Computed values

Formula & Symmetry & Case & Functional & Remark & Result & expt. \\
\hline
HfSn2Se6 & C2/m & sheet, 1 layer & LDA & - & calculated E$_{gap}$ 0.22 eV & - \\
calcium magnesium chloride CaMgCl$_4$ & C2/m & point defect O$_{\mathrm{Cl}}$ (next to 1 Ca and 2 Mg), 1 in 24 & PBE+D3(BJ) & - & lattice constant a 13.43 Å; b-axis lattice constant 3.830 Å; c-axis lattice parameter 6.642 Å; average distance from the impurity site to the 3 nearest atoms 2.173 Å; per-atom volume change ΔV/V$_0$ -0.660 % & - \\
rock-salt niobium carbide & Fm$\bar{3}$m & point defect Hf$_{\mathrm{Nb}}$, 1 in 16 & r²SCAN & - & lattice constant a 4.490 Å; average distance from the impurity site to the 6 nearest atoms 2.258 Å; per-atom volume change ΔV/V$_0$ 0.605 % & - \\
SnSi$_7$C$_8$ & Cm & point defect V$_{\mathrm{C}}^{0}$ (site 1 of 8), 32-atom cell, from the pure elements & SevenNet-0 (machine-learned potential) & doubtful: the cell, or its vacuum, may be too small for this result & defect formation energy 1.58 eV & - \\
hafnium molybdenum carbide HfMoC & P3m1 & - & LDA & - & electronic density of states near the Fermi level (within about 0.4 eV) 0.624 states/eV per atom & - \\
nickel telluride Ni$_3$Te$_4$ & C2/m & - & GGA-PBEsol & - & D$_{calc}$ 8.311 g cm⁻³; average nearest-neighbor distance 2.582 Å; lattice constant a 12.40 Å; b-axis lattice constant 3.935 Å; c-axis lattice parameter 6.667 Å; ∠(a, c) of the conventional cell 122.5 degrees & - \\
BaSrSnTiO$_6$ & F$\bar{4}$3m & - & mBJ & - & effective mass of electrons 0.47 m_0 & - \\
iron & - & (0001)-oriented film, about 10 Å thick, with Co for the outermost Fe & GGA-PBE & doubtful & E$_{vac}$ − E$_F$ 5.10 eV & - \\
SiGe(010) & Pmm2 & 5.9 Å film, hydrogen-capped & LDA & - & electron affinity (EA) 2.94 eV & - \\
SnPS$_3$ & R$\bar{3}$ & 2D sheet, 2 layers & rev-vdW-DF2 & - & average nearest-neighbor distance 2.224 Å; thickness between the outermost atoms 9.774 Å; average interlayer spacing 6.408 Å & - \\
ZrSSe & P3m1 & sheet, 1 layer & rSCAN & doubtful & electron affinity (EA) 5.20 eV & - \\
MgBC & P$\bar{6}$m2 & - & GGA-PBE & doubtful: it includes the strain energy of another functional's geometry & formation energy 0.00 eV atom⁻¹ & - \\
In$_2$GaAs$_2$Sb(100) & Imm2 & 8.6 Å film & r²SCAN & - & surface formation energy 0.54 J/m² & - \\
gallium telluride & - & point defect Te$_{\mathrm{Ga}}^{0}$ in a sheet, 36-atom cell & GGA-PBEsol & - & thickness between the outermost atoms 5.825 Å; average outward relaxation of the first-neighbor shell around the defect 0.262 Å; maximum host-atom displacement 0.893 Å & - \\
zirconium diselenide & Pca2$_1$ & point defect V$_{\mathrm{Zr}}^{0}$, 24-atom cell & GFN1-xTB (tight binding) & doubtful & calculated largest energy gap near the Fermi level 0.357 eV & undoped ZrSe2 (P-3m1): band gap 1.2 eV \\
palladium nickel silicide PdNiSi$_2$ & Pmc2$_1$ & (010) facet, 5.8 Å film & GGA-PBEsol & - & average nearest-neighbor distance 2.326 Å; separation of the film's two opposite outermost atomic planes 4.709 Å; shortest interatomic distance 2.294 Å & - \\